Calculated properties

Compound, System, Theory, Bond length from Ni to the ligand's carbonyl O [Å], Distance from Ni to the nearest coordinated water oxygen [angstrom], Greatest nickel–oxygen bond length to an aqua ligand [angstrom]
[Ni(CH4N2O)(H2O)5]²⁺ in aqueous solution, "octahedral, triplet, ligand bound by 1 carbonyl O; ligand, in any protonation state: urea", B3LYP-D4/C-PCM with no outer waters, 2.035, 2.087, 2.104